Computed values

According to HSE06, the Sb-H pair (Sb_Ge–Hᵢ) in argutite (GeO₂) has a total magnetisation (charge state +2) of 0 Bohr magnetons.

At the r2SCAN+U level, the (110) surface plane of BiO₆SbV [No. 15] (outermost layer VSb, subsurface 4 O, from the bulk band edges) shows an E_vac − E_VBM of 5.36 eV.